crystal  space group  system  functional  result
Y2Ni6B  -  (111)-cut slab, roughly 9 angstroms thick, using the ordered phase's crystallographic axes  PBEsol+SOC  average DOS within approximately ±0.2 eV of the Fermi level 0.539 states/eV per atom
Sr3SSe2  Immm  (010) surface, 6.1 Å film  r²SCAN  VBM depth below vacuum 4.71 eV